First-principles data

SrCu2O2 (space group I41/amd)
functional: PBEsol
crystallographic density Dx: 5.73 g/cm3
E_hull (compound itself excluded from the hull): 29 meV atom⁻¹
lab value: density 5.54 g/cm³ (single crystal, X-ray density, X-ray diffraction)

Ag3NbS4 (space group P-43m)
functional: r2SCAN+rVV10
crystallographic density Dx: 4.21 g/cm3
E_hull (compound itself excluded from the hull): 41 meV atom⁻¹
E_coh: 4.08 eV atom⁻¹

ThFeAl4 (space group Cmcm)
functional: r2SCAN
crystallographic density Dx: 6.01 g/cm3
E_hull (compound itself excluded from the hull): 74 meV atom⁻¹
E_coh: 4.49 eV atom⁻¹
DOS(EF): 0.50 per eV per atom

SmPtGe2 (space group Immm)
functional: r2SCAN
crystallographic density Dx: 10.29 g/cm3
E_hull (compound itself excluded from the hull): -25 meV atom⁻¹
DOS(EF): 0.28 per eV per atom

GdY3V4O16 (space group C222)
functional: r2SCAN
crystallographic density Dx: 4.56 g/cm3
E_hull (compound itself excluded from the hull): 1 meV atom⁻¹
E_coh: 6.64 eV atom⁻¹

Lu3Ru (space group Pnma)
functional: r2SCAN
crystallographic density Dx: 10.72 g/cm3
E_hull (compound itself excluded from the hull): -20 meV atom⁻¹
E_coh: 5.19 eV atom⁻¹
DOS(EF): 0.53 per eV per atom

RbHgSb (space group P63/mmc)
functional: r2SCAN+rVV10
crystallographic density Dx: 6.26 g/cm3
E_hull (compound itself excluded from the hull): -67 meV atom⁻¹
E_coh: 1.91 eV atom⁻¹
DOS(EF): 0.03 per eV per atom

Na2AlH5 (space group C2/c), no spin
functional: r2SCAN+rVV10
crystallographic density Dx: 1.33 g/cm3
E_coh: 2.46 eV atom⁻¹

InSb-I
functional: r2SCAN
crystallographic density Dx: 5.58 g/cm3
E_hull (compound itself excluded from the hull): -233 meV atom⁻¹
E_coh: 2.72 eV atom⁻¹
DOS(EF): 0.00 per eV per atom
lab value: density 5.775 g/cm³ (cubic, 300 K), cohesive energy 538 kJ/mol, or 2.79 eV per atom (zincblende, 298 K, atomization enthalpy from thermochemical data)

RbCaCl3 (space group R-3c)
functional: r2SCAN+rVV10
crystallographic density Dx: 2.60 g/cm3
E_hull (compound itself excluded from the hull): 8 meV atom⁻¹
E_coh: 4.03 eV atom⁻¹

Zn3BeTe4 (space group I-42m)
functional: r2SCAN
crystallographic density Dx: 5.51 g/cm3
E_coh: 2.70 eV atom⁻¹

BaPdS2 (space group Cmcm)
functional: r2SCAN
crystallographic density Dx: 4.94 g/cm3
E_hull (compound itself excluded from the hull): 5 meV atom⁻¹
E_coh: 4.45 eV atom⁻¹

rock-salt LaSb (space group Fm-3m)
functional: rev-vdW-DF2
crystallographic density Dx: 6.29 g/cm3
E_hull (compound itself excluded from the hull): -211 meV atom⁻¹
DOS(EF): 0.12 per eV per atom

Li2GeVO5 (space group P4/nmm)
functional: r2SCAN
crystallographic density Dx: 3.78 g/cm3
E_hull (compound itself excluded from the hull): 6 meV atom⁻¹
E_coh: 5.19 eV atom⁻¹

Na6TeO6 (space group R-3)
functional: r2SCAN
crystallographic density Dx: 3.57 g/cm3
E_hull (compound itself excluded from the hull): -31 meV atom⁻¹
E_coh: 3.63 eV atom⁻¹

Nb4O5 (space group P42/nmc)
functional: PBEsol
crystallographic density Dx: 7.15 g/cm3
E_hull (compound itself excluded from the hull): 35 meV atom⁻¹
DOS(EF): 0.30 per eV per atom

Sc2TeSe2 (space group Immm)
functional: r2SCAN
crystallographic density Dx: 4.61 g/cm3
E_hull (compound itself excluded from the hull): 28 meV atom⁻¹
E_coh: 4.84 eV atom⁻¹

Ta2CrB2 (space group P4/mbm)
functional: PBEsol
crystallographic density Dx: 12.99 g/cm3
E_hull (compound itself excluded from the hull): -49 meV atom⁻¹
DOS(EF): 0.27 per eV per atom

Fe2B7 (space group Pbam)
functional: r2SCAN
crystallographic density Dx: 4.83 g/cm3
E_hull (compound itself excluded from the hull): 15 meV atom⁻¹
E_coh: 5.95 eV atom⁻¹
DOS(EF): 0.17 per eV per atom

SrSi7P10 (space group P1)
functional: r2SCAN
crystallographic density Dx: 2.69 g/cm3
E_hull (compound itself excluded from the hull): -5 meV atom⁻¹
E_coh: 4.14 eV atom⁻¹

Ca6FeRh3O12 (space group R32)
functional: r2SCAN+U
crystallographic density Dx: 5.06 g/cm3
E_hull (compound itself excluded from the hull): 53 meV atom⁻¹

CF4 (space group C2/c)
functional: r2SCAN+rVV10
crystallographic density Dx: 2.47 g/cm3
E_hull (compound itself excluded from the hull): -1143 meV atom⁻¹
E_coh: 4.25 eV atom⁻¹

V8Mn2Fe (space group C2/m)
functional: r2SCAN
crystallographic density Dx: 6.94 g/cm3
E_hull (compound itself excluded from the hull): 21 meV atom⁻¹
E_coh: 4.50 eV atom⁻¹
DOS(EF): 0.53 per eV per atom

Ba2YCu4O8 (Y124)
functional: r2SCAN
crystallographic density Dx: 6.15 g/cm3
E_hull (compound itself excluded from the hull): -9 meV atom⁻¹
E_coh: 5.00 eV atom⁻¹
DOS(EF): 0.15 per eV per atom
lab value: density 6.1 g/cm³

Ca5P8 (space group C2/m)
functional: r2SCAN
crystallographic density Dx: 2.54 g/cm3
E_hull (compound itself excluded from the hull): -43 meV atom⁻¹
E_coh: 3.97 eV atom⁻¹

Mn2SiO3(OH)2·H2O (space group Pca21)
functional: r2SCAN+U+rVV10
crystallographic density Dx: 3.27 g/cm3
E_hull (compound itself excluded from the hull): -11 meV atom⁻¹
lab value: density 3.202 g/cm³ (nchwaningite, calculated from X-ray cell)

ScAl(BO3)2 (space group R-3)
functional: r2SCAN
crystallographic density Dx: 3.53 g/cm3
E_hull (compound itself excluded from the hull): 2 meV atom⁻¹
E_coh: 6.82 eV atom⁻¹

VMnGa5 (space group P4/mbm)
functional: r2SCAN
crystallographic density Dx: 6.96 g/cm3
E_hull (compound itself excluded from the hull): 53 meV atom⁻¹
E_coh: 3.34 eV atom⁻¹
DOS(EF): 0.43 per eV per atom

KNa2YI6 (space group R3)
functional: r2SCAN+rVV10
crystallographic density Dx: 3.85 g/cm3
E_hull (compound itself excluded from the hull): 29 meV atom⁻¹
E_coh: 3.18 eV atom⁻¹

Ti2Nb2C3 (space group R-3m)
functional: r2SCAN
crystallographic density Dx: 6.36 g/cm3
E_hull (compound itself excluded from the hull): -5 meV atom⁻¹
E_coh: 7.27 eV atom⁻¹
DOS(EF): 0.21 per eV per atom

Na2GeO3 (space group Cmc21)
functional: r2SCAN
crystallographic density Dx: 3.36 g/cm3
E_hull (compound itself excluded from the hull): -60 meV atom⁻¹
E_coh: 4.37 eV atom⁻¹
lab value: density 3.31 g/cm³ (orthorhombic)

Sc2HfN3 (space group P-3m1)
functional: r2SCAN
crystallographic density Dx: 7.52 g/cm3
E_hull (compound itself excluded from the hull): 13 meV atom⁻¹
E_coh: 6.95 eV atom⁻¹
DOS(EF): 0.17 per eV per atom